{"formula": "Ga₂ZnHf", "sg": "P4/mmm", "case": "in the TiZnGa₂ lattice", "xc": "DFT-PBEsol", "resistivity from phonons at 300 K (in the basal plane) [μΩ cm]": 5.814, "resistivity from phonons at 300 K (along c) [μΩ cm]": 5.100, "electron-phonon coupling constant λ": 0.191, "electrons' mean free path at 300 K [nm]": 23.86}
{"formula": "Zr₂Se", "sg": "P6₃/mmc", "xc": "DFT-PBEsol", "remark": "doubtful", "resistivity from phonons at 300 K (in the basal plane) [μΩ cm]": 76.16, "resistivity from phonons at 300 K (along c) [μΩ cm]": 183.6, "electron-phonon coupling constant λ": 0.334, "electrons' mean free path at 300 K [nm]": 3.405}
{"formula": "NiNbGe", "sg": "P4/nmm", "case": "in the ZrNiGe lattice", "xc": "DFT-r2SCAN", "resistivity from phonons at 300 K (in the basal plane) [μΩ cm]": 66.68, "resistivity from phonons at 300 K (along c) [μΩ cm]": 76.14, "electron-phonon coupling constant λ": 0.633, "electrons' mean free path at 300 K [nm]": 2.185}
{"formula": "ZrNi2In", "sg": "P63/mmc", "xc": "DFT-r2SCAN", "resistivity from phonons at 300 K (in the basal plane) [μΩ cm]": 18.98, "resistivity from phonons at 300 K (along c) [μΩ cm]": 23.18, "electron-phonon coupling constant λ": 0.335, "electrons' mean free path at 300 K [nm]": 6.044}